Computed values

[r2SCAN] a-InGaZnO₄, Zn atom (bonded to 4 O; 3.50 Å from the defect) at interstitial H (charge -1; as H on metal; nearest metals Ga at 1.7 Å, Zn at 1.7 Å, Ga at 3.0 Å, In at 3.3 Å and Ga at 3.4 Å) (remark: not checked against measurements; a learned potential made the glass; the structure isn't a minimum in HSE06; usually not the lowest form at this charge; without the cell's charged background, about 0.2 eV higher per unit of positive charge; with the core hole its sign may differ): initial-state Zn 1s core-level shift (CLS) from the mean Zn binding energy in the defect-free film = -0.01 eV, initial-state Zn 1s core-level shift (CLS) from the same atom's binding energy in the pristine structure = 0.10 eV